{"formula": "dissociation of adsorbed CH3CHCH into CH2CHCH* and H* on Si-terminated CoSi2(111)", "xc": "RPBE//rev-vdW-DF2", "remark": "not checked against measurements", "reaction energy with each species adsorbed separately [eV]": 0.31}
{"formula": "gas-phase dissociative electron attachment e⁻ + Al(iPr)Cl2 → Al(iPr)Cl + Cl⁻", "xc": "ωB97M-V//ωB97X-D3(BJ)", "remark": "not checked against measurements", "thermochemical onset at 0 K [eV]": 1.54}
{"formula": "non-crystalline HfO2 with 6.7 surface OH groups per square nanometer", "case": "MoCl5 adsorbed on a full inhibitor layer of acetic acid (bound by AcOH + OH* → C2H3O2* + H2O; 6.7 per nm²), 1.19 nm² of surface per supercell", "xc": "transition-state theory on rev-vdW-DF2//r²SCAN+rVV10", "remark": "not checked against measurements; one patch of a glass that a learned potential made; with estimated vibrations", "Arrhenius E_des for intact molecular desorption at 400 °C [eV]": 1.12, "log10 of the rate constant for non-dissociative desorption in s⁻¹ at 250 °C": 8.2, "log10 of the rate constant for non-dissociative desorption in s⁻¹ at 400 °C": 10.7, "log10 of the rate constant for non-dissociative desorption in s⁻¹ at 550 °C": 12.2}
{"formula": "adsorbed Cu cluster of size n = 5 on an isolated MoS2 monolayer with a 1/16 fraction of S vacancies in its top S plane", "case": "lowest-energy 2D structure, lying flat", "xc": "r²SCAN+rVV10", "remark": "the flat form isn't level", "shortest Cu-Cu distance in the cluster [Å]": 2.27, "minimum distance to surface S atoms [Å]": 2.19, "net Bader charge of the cluster [e]": 0.79, "total Hirshfeld spin moment of the cluster [μB]": 0.1, "adhesion energy relative to the free cluster frozen in its supported geometry (positive = bound) [eV]": 5.30}
{"formula": "amorphous Si3N4 surface with 4.3 NH2 nm⁻² and 4.3 NH nm⁻²", "case": "reaction N-H* + Ru(tmm)(CO)3 → N-Ru(CO)3(tmm·H)* (Ru(tmm)(CO)3 = tricarbonyl(trimethylenemethane)ruthenium) at a full inhibitor layer of acetic acid (bound by AcOH + NH2* → C2H3O2* + NH3; 4.3 per nm²), 1.16 nm² periodic slab, gas held at 10 Pa", "xc": "transition-state theory on ωB97M-V//r²SCAN+rVV10", "remark": "not checked against measurements; its edge-sharing tetrahedra may be unusually reactive; one patch of a glass that a learned potential made; other bonds change too; the product can fall back, so it assumes a further step that takes 1 s; the slab has a lower form; with estimated vibrations", "log10 of the net rate per site in s⁻¹ at 150 °C, ignoring competing reactions": -26.7, "log10 of the net rate per site in s⁻¹ at 250 °C, ignoring competing reactions": -21.7, "log10 of the net rate per site in s⁻¹ at 350 °C, ignoring competing reactions": -19.5}
{"formula": "NiAl", "sg": "No. 221", "case": "free-standing (110) slab, 1.21 nm thick,, thickness: 6 atomic layers, adsorbate: H (ordered, top side only), coverage: 8.6 atoms/nm²", "xc": "RPBE on rescaled r²SCAN geometries", "remark": "not checked against measurements", "hydrogen adsorption energy ΔE_ads per adatom (referenced to ½ H2, negative if favorable, without zero-point correction) [eV]": -0.16}
{"formula": "bare TiN(100) slab", "case": "reaction MoF6 → MoF5* + F* at a full inhibitor layer of pyridine (bound by pyridine → C5H4N* + ½ H2; 4.5 per nm²), 1.78 nm² periodic slab, gas held at 10 Pa", "xc": "transition-state theory on r²SCAN+rVV10", "remark": "not checked against measurements; each molecule is taken to wait as the bound ion; from a constrained structure, not a true saddle; its electronic state is in doubt; the adsorbed precursor is ionized, so this holds only at about one per cell; the product can fall back, so it assumes a further step that takes 1 s; the top may be a constrained point on the way into the layer; with estimated vibrations", "log10 of the net rate per site in s⁻¹ at 250 °C, ignoring competing reactions": 3.1, "log10 of the net rate per site in s⁻¹ at 400 °C, ignoring competing reactions": 2.1, "log10 of the net rate per site in s⁻¹ at 550 °C, ignoring competing reactions": 1.4}
{"formula": "CH3NC(CH3)NCH2O adsorbed on the Cu(111) surface", "xc": "rev-vdW-DF2", "q_ads (Bader) [e]": -1.00, "work function change upon adsorption at one adsorbate per 0.9 nm² [eV]": -1.15, "ω_max of the adsorbate (harmonic) [cm-1]": 3071}
{"formula": "Ir(111) with one fcc-bound O atom per four top-layer Ir atoms (2×2 periodicity)", "case": "Br atom (bonded to Br) of intact adsorbed Br2, adsorbate coverage of 0.98 per nm²", "xc": "PBEsol ΔSCF on r²SCAN+rVV10 geometries", "remark": "not checked against measurements; at best metastable, as a reacted form is lower", "Br 3d5/2 binding energy shift relative to Br bonded to Br in gas-phase Br2, after adding the work function of the adsorbate-free surface [eV]": -4.77}
{"formula": "(2,4-dimethylpentadienyl)(ethylcyclopentadienyl)ruthenium adsorbed on bare Co(0001)", "case": "coverage 0.68 per nm², reacted: split into RuC14H19 (on Co) and H (on Co), 1 Ru-C and 1 C-H bonds opened", "xc": "rev-vdW-DF2", "remark": "the same calculation in r2SCAN+rVV10 missed its lab check; other products may be lower", "reactive chemisorption energy, gas-phase reference (negative = exothermic) [eV]": -1.92}
{"formula": "an O vacancy holding one H in amorphous In-Ga-Zn oxide (In:Ga:Zn = 3:2:1)", "case": "charge +1, with H bonded to In at 1.93 Å, In at 2.22 Å, In at 2.23 Å, and 2.61 Å from the nearest O", "xc": "r²SCAN", "remark": "a learned potential made the glass; this method's wavenumbers just missed their lab check", "highest harmonic wavenumber of H [cm-1]": 1170, "Bader charge of H [e]": -0.48}
{"formula": "a-GaZnO (Ga:Zn = 1:5)", "case": "Zn atom (neighbours O at 1.89, 2.00, 2.01 and 2.05 Å; nearest metal Zn at 2.82 Å; 2.89 Å from the defect) at interstitial H (charge 0; as H on metal; nearest metals Zn at 1.8 Å, Zn at 1.8 Å, Zn at 2.7 Å, Zn at 2.9 Å and Zn at 2.9 Å)", "xc": "r²SCAN", "remark": "a learned potential made the glass; this form is never the stable one in HSE06", "s-orbital spin population in the atom's PAW sphere [electrons]": -0.001, "on-site p spin magnetisation within the PAW radius [electrons]": -0.001, "atomic d spin population ρd within the PAW radius [electrons]": 0.002}
{"formula": "amorphous oxide with a metal composition of In:Ga:Zn = 3:1:2", "case": "O atom (bonded to 2 In, 1 Ga and 1 Zn at 1.85 to 2.27 Å), defect-free quenched configuration #1", "xc": "HSE06 on r²SCAN geometries", "remark": "such values missed their lab check; a learned potential made the glass", "¹⁷O C_Q [MHz]": 3.24}
{"formula": "the reaction Ru(tmm)(CO)3(g) + 1/3 Si3H8(g) → RuSi(s) + 2 C2H4(g) + 3 CO(g) + 1/3 H2(g)", "case": "tmm: trimethylenemethane", "xc": "ωB97M-V with measured sublimation enthalpies and rev-vdW-DF2's formation energy of the solid", "remark": "this method missed its lab check", "reaction enthalpy at 298 K [eV]": -0.30}
{"formula": "NMe3 adsorbed on bare Si(100), with buckled dimers (p(2×2))", "case": "non-dissociative adsorption, θ = 0.85 nm⁻²", "xc": "r²SCAN+rVV10", "adsorbate net charge from Bader analysis [e]": -0.04, "shift in the local vacuum level above the surface upon adsorption [eV]": -1.18}
{"formula": "free-standing (101) slab of tetragonal (P42/nmc) ZrO2 with 8 cation layers", "case": "indices based on a 3.6 × 3.6 × 5.2 Å unit cell, F substituted for 4 O per 45 Å² on each face, 2 F per O removed", "xc": "r²SCAN+rVV10", "remark": "not checked against measurements; it may have no barrier to the lower form; only metastable", "surface energy (mean of both faces, relative to the crystal and free HF and H2O at 0 K) [J m⁻²]": -0.98, "E_form referenced to monoclinic P21/c bulk and free molecular HF and H2O at 0 K [meV per cation]": -112.7, "reaction energy relative to the bare film per O replaced by 2 F, consuming HF and releasing H2O (negative if favorable) [eV]": -1.732, "energy relative to the most stable structure found for this film [meV per cation]": 28, "absolute electrostatic potential energy difference between the vacuum regions on either side of the slab [eV]": 0.03, "IP − IP_bare (each from the bulk valence band edge and averaged over both faces) [eV]": 1.68}
{"formula": "process e⁻ + SbO(OH)2 → SbO(OH)⁻ + OH (DEA, gas phase)", "xc": "PBE0-D3(BJ)//ωB97X-D3(BJ)", "remark": "not checked against measurements", "thermochemical onset at 0 K [eV]": 0.55}
{"formula": "gas-phase reaction GaMe2(NHiPr) → GaMe2 + NHiPr", "xc": "a collision-limit estimate on r²SCAN-D4//PBE0-D3(BJ)", "remark": "not checked against measurements", "log10 of an upper bound on the high-pressure rate constant in s⁻¹ at 200 °C": -17.9, "log10 of an upper bound on the high-pressure rate constant in s⁻¹ at 300 °C": -11.3, "log10 of an upper bound on the high-pressure rate constant in s⁻¹ at 400 °C": -6.6}
{"formula": "fluorinated m-ZrO2(-111) with 18.0 F/nm²", "case": "reaction Zr* + 4 F* + 2 Si(CH3)3(OCH3)(g) → Zr vacancy + ZrF2(OCH3)2(g) + 2 SiF(CH3)3(g) at a top Zr atom (originally bonded to already come out onto the surface, 6.4 Å from its site, and has 6 F), reconstructed surface, 1.33 nm² cell", "xc": "RPBE//r²SCAN+rVV10", "remark": "r2SCAN+rVV10 missed its lab check on which materials etch; the surface has many rebuilt forms, and lower ones may exist; the surface is metastable, as it has a lower form", "net reaction energy per atom removed [eV]": 0.59}
{"formula": "Mg + Bi system (two neutral atoms in free space)", "case": "lowest-energy state found, with respect to the isolated atoms", "xc": "scalar-relativistic r²SCAN", "remark": "not checked against measurements; lacks spin-orbit coupling, which matters here", "energy relative to the separated atoms at R = 1.6 Å [eV]": 13.26, "energy relative to the separated atoms at R = 1.8 Å [eV]": 6.234, "energy relative to the separated atoms at R = 2 Å [eV]": 2.596, "energy relative to the separated atoms at R = 2.2 Å [eV]": 0.787, "energy relative to the separated atoms at R = 2.4 Å [eV]": -0.004, "energy relative to the separated atoms at R = 2.6 Å [eV]": -0.415}
{"formula": "CCO adsorbed on Rh(211)", "xc": "RPBE//rev-vdW-DF2", "remark": "the same calculation in rev-vdW-DF2 missed its lab check", "reaction energy to form it from the gases CH4, H2O and H2 [eV]": 3.30}
{"formula": "gas-phase reaction BH2F → BH + HF", "xc": "CCSD(T)//PBE0-D3(BJ)", "remark": "not checked against measurements", "one-step enthalpic barrier at 298 K [kJ mol⁻¹]": 470.8}
{"formula": "process e⁻ + CoCl(CO) → CoCl⁻ + CO (DEA, gas phase)", "xc": "r²SCAN-D4//ωB97X-D3(BJ)", "remark": "not checked against measurements", "thermochemical onset at 0 K [eV]": 0.76}
{"formula": "an isolated pair of neutral Na and Pb atoms", "case": "lowest electronic state found, spin-unrestricted", "xc": "scalar-relativistic r²SCAN", "net number of unpaired electrons at 1.2 Å": 3, "net number of unpaired electrons at 1.3 Å": 3, "net number of unpaired electrons at 1.4 Å": 3, "net number of unpaired electrons at 1.5 Å": 3, "net number of unpaired electrons at 1.6 Å": 3, "net number of unpaired electrons at 1.8 Å": 3}